Simulation summary

formula & space group & case & functional & remark & result \\
\hline
Y3In2Al & P4/mmm & - & r2SCAN & - & density of states within about 0.2 eV of the Fermi level 0.590 states/eV per atom; Drude plasma energy (mean over directions) 3.526 eV; Drude plasma energy (in the basal plane) 3.904 eV; resistivity times mean free path, ρλ (mean over directions) 24.58 10⁻¹⁶ Ω m²; resistivity times mean free path, ρλ (in the basal plane) 21.03 10⁻¹⁶ Ω m²; resistivity times mean free path, ρλ (along c) 37.08 10⁻¹⁶ Ω m² \\
TiWAl & Fmm2 & - & PBEsol & - & density of states within about 0.2 eV of the Fermi level 0.830 states/eV per atom; shear modulus (Hill average) 72.92 GPa; Young's modulus (Hill average) 191.0 GPa; Poisson's ratio (Hill average) 0.310; longitudinal speed of sound in a polycrystal 5.378 km/s; transverse speed of sound in a polycrystal 2.823 km/s \\
Ru$_7$Rh & Cmm2 & - & LAK & - & density of states within about 0.2 eV of the Fermi level 0.808 states/eV per atom \\
YRe$_2$Ga$_2$C & P4/mmm & - & PBEsol & - & density of states within about 0.2 eV of the Fermi level 0.437 states/eV per atom; shear modulus (Hill average) 95.88 GPa; Young's modulus (Hill average) 246.6 GPa; elastic constant C11 459.4 GPa; elastic constant C12 83.89 GPa; elastic constant C13 103.9 GPa \\
ordered SnS$_{1.5}$Te$_{0.5}$ & P3m1 & keeping the Zr$_2$S$_3$Te lattice & rVV10 & - & density of states within about 0.2 eV of the Fermi level 0.377 states/eV per atom \\
MoNi$_3$ & Pmmm & - & HSE06 & - & density of states within about 0.2 eV of the Fermi level 0.539 states/eV per atom; mean Fermi velocity 4.932 10⁵ m/s \\
TaWN & P4/nmm & - & TPSS & - & density of states within about 0.2 eV of the Fermi level 0.244 states/eV per atom \\
TiHf$_2$CN$_2$ & I4mm & - & LDA & - & density of states within about 0.2 eV of the Fermi level 0.314 states/eV per atom \\
MoTiSe$_2$Te$_2$ & P2/m & - & rVV10 & - & density of states within about 0.2 eV of the Fermi level 0.775 states/eV per atom; shear modulus (Hill average) 20.32 GPa; Young's modulus (Hill average) 51.75 GPa; Poisson's ratio (Hill average) 0.274 \\
CaLi$_2$As$_2$ & P$\bar{3}$m1 & - & MS2 & - & density of states within about 0.2 eV of the Fermi level 0.556 states/eV per atom \\
TiAuAl & P$\bar{6}$2m & keeping the TiIrAl lattice & optB86b-vdW & - & density of states within about 0.2 eV of the Fermi level 0.917 states/eV per atom \\
Pd$_3$Si$_2$ & R$\bar{3}$m & under biaxial strain of +1.2% in the (0001) plane & LDA & - & density of states within about 0.2 eV of the Fermi level 0.495 states/eV per atom \\
SrFe$_2$Sb$_2$ & P$\bar{3}$m1 & - & HSE06 & doubtful: it relaxed to a cell whose proportions differ from the given one's by over 8% & density of states within about 0.2 eV of the Fermi level 0.341 states/eV per atom; spin polarisation near the Fermi level -3.20 %; elastic constant C11 37.38 GPa; elastic constant C12 37.21 GPa; elastic constant C13 39.70 GPa; elastic constant C33 96.30 GPa \\
TaZrCrRu & P4mm & keeping the TaNbCrRu lattice & PBEsol & - & density of states within about 0.2 eV of the Fermi level 0.713 states/eV per atom; mean Fermi velocity 3.950 10⁵ m/s; spin polarisation near the Fermi level -4.65 %; largest spin moment on one atom 0.449 μB \\
TiNb$_2$C$_2$ & Immm & - & AM05 & - & density of states within about 0.2 eV of the Fermi level 0.473 states/eV per atom \\
Hf2Rh6C & Fm-3m & - & r2SCAN & - & density of states within about 0.2 eV of the Fermi level 0.653 states/eV per atom \\
Sr$_2$PtPd & Fm$\bar{3}$m & keeping the Ca$_2$PtPd lattice & TPSS & - & density of states within about 0.2 eV of the Fermi level 0.139 states/eV per atom \\
Ti$_2$CoIr$_2$CuGa$_2$ & P$\bar{4}$m2 & - & LDA & - & density of states within about 0.2 eV of the Fermi level 0.677 states/eV per atom; spin polarisation near the Fermi level 17.73 %; largest spin moment on one atom 0.949 μB \\
YIrAl$_4$Si$_2$ & P4/mmm & - & r2SCAN & - & density of states within about 0.2 eV of the Fermi level 0.275 states/eV per atom \\
MoIrSi & Imma & - & HSE06 & - & density of states within about 0.2 eV of the Fermi level 0.425 states/eV per atom \\
Ru3InSi2 & P4/mmm & - & HSE06 & - & density of states within about 0.2 eV of the Fermi level 0.221 states/eV per atom \\
Cu$_3$In$_2$Ge & P6/mmm & keeping the Ni$_3$In$_2$Ge lattice & r2SCAN & - & density of states within about 0.2 eV of the Fermi level 0.342 states/eV per atom \\
Y3CuZn2 & P-3m1 & on the lattice of Y3AuZn2 & SOGGA & - & density of states within about 0.2 eV of the Fermi level 1.032 states/eV per atom \\
WVSi2 & P4mm & - & r2SCAN & - & density of states within about 0.2 eV of the Fermi level 0.458 states/eV per atom; mean Fermi velocity 3.832 10⁵ m/s; Drude plasma energy (mean over directions) 3.973 eV; Drude plasma energy (in the basal plane) 4.637 eV; Drude plasma energy (along c) 2.086 eV; resistivity times mean free path, ρλ (mean over directions) 15.56 10⁻¹⁶ Ω m² \\